DFT results

| formula | case | theory | distance from the Mg atom to its nearest neighbour, Se (charge +2) [Å] | distance from the Mg atom to its nearest neighbour, Se (charge 0) [Å] |
|---|---|---|---|---|
| monoclinic As₂Se₃ | Mg interstitial | DD-RSH-CAM | 2.66 | 2.54 |